{"formula": "tetragonal Ba2CaWO6", "sg": "No. 87", "xc": "MS-PBEl", "ΔHf [eV/atom]": -2.75}
{"formula": "MnVF6", "sg": "R-3", "xc": "r2SCAN+rVV10", "remark": "doubtful: it includes the strain energy of another functional's geometry", "ΔHf [eV/atom]": -3.11}
{"formula": "tetragonal MoPt3", "sg": "No. 139", "xc": "DFT (LDA)", "ΔHf [eV/atom]": -0.31}
{"formula": "tetragonal CaPtSi", "sg": "No. 129", "xc": "DFT-PBEsol", "ΔHf [eV/atom]": -0.82}